Simulation summary

With r²SCAN, we obtain for Pt on Ti's site in cubic SrTiO3 [Pm-3m] (remark: this charge state isn't settled) a Bader charge on Pt for defect charge state q = +4 of 2.03 e, a Bader charge on Pt for defect charge state q = +2 of 1.94 e, a Bader charge on Pt for defect charge state q = +1 of 1.86 e, a Bader charge on Pt for defect charge state q = 0 of 1.68 e and a Bader charge on Pt for defect charge state q = -2 of 1.21 e.